Calculated properties

Task: estimate the r²SCAN result for BaAuGa2Sn [I4mm].
Answer: interband imaginary permittivity ε″ at 3 eV 15 and interband imaginary permittivity ε″ at 5 eV 5.8

Q: What does r²SCAN give for Pd6ZnAs [P4/mmm]?
A: The interband imaginary permittivity ε″ at 0.5 eV is 39, the interband imaginary permittivity ε″ at 0.75 eV is 46, the interband imaginary permittivity ε″ at 1 eV is 52, the interband imaginary permittivity ε″ at 1.25 eV is 47, the interband imaginary permittivity ε″ at 1.5 eV is 43 and the interband imaginary permittivity ε″ at 2 eV is 33.

Q: What does r²SCAN give for CaHfRh [P4/nmm]?
A: The interband imaginary permittivity ε″ at 0.5 eV is 28, the interband imaginary permittivity ε″ at 0.75 eV is 16, the interband imaginary permittivity ε″ at 1 eV is 14, the interband imaginary permittivity ε″ at 1.25 eV is 22, the interband imaginary permittivity ε″ at 1.5 eV is 25 and the interband imaginary permittivity ε″ at 2 eV is 15.

Q: What does r²SCAN+rVV10 give for Sr4Rh [Cmce]?
A: The interband imaginary permittivity ε″ at 0.5 eV is 45, the interband imaginary permittivity ε″ at 0.75 eV is 40, the interband imaginary permittivity ε″ at 1 eV is 26, the interband imaginary permittivity ε″ at 1.25 eV is 17, the interband imaginary permittivity ε″ at 1.5 eV is 12 and the interband imaginary permittivity ε″ at 2 eV is 7.4.

Q: What does r²SCAN give for Zr3SnO [Cmcm]?
A: The interband imaginary permittivity ε″ at 3 eV is 12 and the interband imaginary permittivity ε″ at 5 eV is 7.3.

Q: What does r²SCAN give for PdPt5 [P4/mmm]?
A: The interband imaginary permittivity ε″ at 3 eV is 10 and the interband imaginary permittivity ε″ at 5 eV is 4.5.

Task: estimate the r²SCAN+rVV10 result for CoTiSe4 [P2/m].
Answer: interband imaginary permittivity ε″ at 0.5 eV 15, interband imaginary permittivity ε″ at 0.75 eV 13, interband imaginary permittivity ε″ at 1 eV 12, interband imaginary permittivity ε″ at 1.25 eV 15, interband imaginary permittivity ε″ at 1.5 eV 16 and interband imaginary permittivity ε″ at 2 eV 12

Task: estimate the r²SCAN result for ZrTiMoRh [P4mm].
Answer: interband imaginary permittivity ε″ at 3 eV 18 and interband imaginary permittivity ε″ at 5 eV 12

Task: estimate the r²SCAN result for RuRh2Pt [P4/mmm].
Answer: interband imaginary permittivity ε″ at 0.5 eV 251, interband imaginary permittivity ε″ at 0.75 eV 143, interband imaginary permittivity ε″ at 1 eV 103, interband imaginary permittivity ε″ at 1.25 eV 65, interband imaginary permittivity ε″ at 1.5 eV 46 and interband imaginary permittivity ε″ at 2 eV 32

Task: estimate the r²SCAN result for LaNi6Al6 [Immm].
Answer: interband imaginary permittivity ε″ at 3 eV 13 and interband imaginary permittivity ε″ at 5 eV 10

Q: What does r²SCAN give for PdZn2 [C2/c]?
A: The interband imaginary permittivity ε″ at 3 eV is 10 and the interband imaginary permittivity ε″ at 5 eV is 6.9.

Task: estimate the r²SCAN result for ScNi5In7 [Imm2].
Answer: interband imaginary permittivity ε″ at 3 eV 16 and interband imaginary permittivity ε″ at 5 eV 10